With DFT (r2SCAN), we obtain for the (100) surface of K2TaWO6 (Fm-3m) a surface energy of 1.09 J/m2.
Calculations on CsSrMgF5 (P4/nmm) with r2SCAN+rVV10 yield a volume of 15.1 Å³/atom.
With DFT (r2SCAN), we obtain for the (100) surface of W6Fe6C (Fd-3m) an adsorption energy of F by r2SCAN of -1.79 eV.
Calculations on the (221) surface of V2MoRu (Fm-3m) with r2SCAN+rVV10 yield a work function of 4.11 eV.